Calculated properties

DFT (r2SCAN) gives Mn4Rh4C (I4/mmm) a total magnetic moment per atom of 0.11 μB per atom.